According to r²SCAN, ErCuSb2 (space group P4/nmm, #129) has a number of electrons in occupied 5p states per Sb atom of 3.6 and a mean energy of the filled antimony 5p states measured from the Fermi level of -3.34 eV.

At the r²SCAN level, PtCu2Zn (space group Pmmn, #59) shows a number of electrons in occupied 5d states per Pt atom of 9.3, a mean energy of the filled platinum 5d states measured from the Fermi level of -3.40 eV, a number of electrons in occupied 3d states per Cu atom of 9.8, a mean energy of the filled copper 3d states measured from the Fermi level of -2.84 eV, a number of electrons in occupied 3d states per Zn atom of 10 and a mean energy of the filled zinc 3d states measured from the Fermi level of -7.52 eV.